Calculated properties

AlIrLu (P-62m), substitutional tin impurity at the aluminum site, 16.7% Sn | LDA+SOC | density of states within about 0.4 eV of the Fermi level 0.605 states/eV per atom
ordered GeS0.375Se0.625 (P1), neutral missing germanium atom (site 6 of 6), 32-atom cell, from the pure elements | rVV10 | formation energy 1.77 eV
ordered Mg0.25Hg0.25Zn0.5Te (P3m1), neutral mercury-on-magnesium antisite, 32-atom cell, from the pure elements | PET-OMat-S+D3(BJ) (machine-learned potential) | formation energy 1.45 eV
BaSe3 (Cmcm), (001) surface, 14.6 Å film | r²SCAN | ionization potential 4.51 eV
GaRuMg2 (P63/mmc), substitutional silver impurity at the ruthenium site, 1 in 8 | AM05 (remark: doubtful: it includes the strain energy of another functional's geometry) | substitution energy -0.08 eV
AgIr2Mg6 (P-3m1) | r²SCAN-L | density of states within about 0.2 eV of the Fermi level 0.432 states/eV per atom
Ni5Pd2Co2 (C2/m) | r²SCAN | magnetic moment 0.92 μB/atom
PbF3, film with its surfaces parallel to the (001) planes, about 9 Å thick | HISS | theoretical smallest direct gap 4.612 eV